First-principles data

With LDA, we obtain for a sheet of HfSn2S6 an electron effective mass of 0.59 m_e. Calculations on CoVO4 in Cmmm (-1% biaxial strain in the (100) plane) with r2SCAN yield a density of states within about 0.2 eV of the Fermi level of 0.355 states/eV per atom, an energy relative to the unstrained cell of 4.029 meV/atom and a mean in-plane stress, positive in tension of -6.862 GPa. Calculations on As4S2TeSeCl4 in Cm with LDA (remark: doubtful: it includes the strain energy of another functional's geometry) yield a formation energy of -0.4 eV/atom. Calculations on Rb2CuAuCl2Br4 in I4/mmm with r2SCAN (remark: doubtful: two programs disagree under PBEsol) yield a theoretical band gap of 0.5 eV. Calculations on monoclinic RuPbO3 in P21/m (at a pressure of 6 GPa) with HSE06+D3 yield a volume of 12 Å³/atom. Calculations on rhombohedral ordered In0.25Ga0.75Ni in R-3m (+4.5% strain along [11-20], no Poisson relaxation) with PET-OMat-S (machine-learned potential) yield an energy relative to the unstrained cell of 16.10 meV/atom and a uniaxial stress, positive in tension of 8.026 GPa. With PBEsol, we obtain for cubic Pd2HfMg in Fm-3m a volume of 17 Å³/atom. Calculations on Ta7In in Cmmm with MGGAC yield a density of states within about 0.2 eV of the Fermi level of 0.748 states/eV per atom. Calculations on monoclinic AuCuNiSr in Pm with HSE06 yield a density of states within about 0.2 eV of the Fermi level of 0.277 states/eV per atom. Calculations on hexagonal MnCuS2 in P63/mmc (in the CuCoS2 lattice) with HSE06 yield a largest spin moment on one atom of 2.083 μB. Calculations on tetragonal Cu2CoMgB in P4/mmm with BEEF-vdW yield a formation energy of 0.0 eV/atom. With PBEsol, we obtain for orthorhombic Ni3PdCo in Imm2 (+1.2% [001] uniaxial strain) a longest distance from Co to its first shell of neighbours of 2.813 Å and a mean transverse strain of -0.398 %. Calculations on Sr2NiWO6 in I4/m (+2% uniaxial strain along [001], other dimensions held) with vdW-DF-cx yield a magnetic moment of 0.2 μB/atom. Calculations on orthorhombic Sn2Y in Cmcm with LDA yield a volume of 25 Å³/atom. Calculations on monoclinic SbSe2 in C2/m (biaxially strained by +1% in the (001) plane) with HSE06+D3 yield a theoretical smallest direct gap of 1.320 eV, an energy relative to the unstrained cell of 1.451 meV/atom and a mean in-plane stress, positive in tension of 0.876 GPa. With MACE-MPA-0 (machine-learned potential), we obtain for rhombohedral LiGdS2 in R-3m a volume of 21 Å³/atom.